r2SCAN+rVV10 run on C3H3BrN2O3 (P21/m) (remark: doubtful) finished: directionally averaged hole effective mass (harmonic mean) = 2.674 mₑ
PET-MAD-S 1.6 (machine-learned potential) run on TiZr2Cu (P4mm) (remark: without LO-TO splitting) finished: highest optical phonon frequency at Γ = 221 cm⁻¹
AM05 run on cubic PbFeBe₄ (F-43m, no. 216) finished: formation enthalpy = 0.27 eV/atom
DFT-PBEsol run on rhombohedral In₄Ti₇ (R-3m, no. 166), +0.5% uniaxial deformation along [0001] finished: mean strain normal to the load axis = -0.112 %
r2SCAN+SOC run on orthorhombic Zn₂MoTi₂Zr (Cmmm, no. 65) finished: mean atomic volume = 16.6 Å³ per atom
MS1 run on tetragonal SnLi₂MgS₄ (I-42m, no. 121) finished: electron effective mass = 0.40 mₑ
DFT-r2SCAN run on M-niobium pentoxide (I4/mmm, no. 139), +1% uniaxial deformation along [110] finished: strain-induced change in total energy = 1.218 meV/atom, σ (uniaxial, tension positive) = 2.663 GPa
DFT-PBEsol run on tetragonal Sn₄CdSe₅ (I4/m, no. 87), under 1.5 GPa pressure finished: mean atomic volume = 24.9 Å³ per atom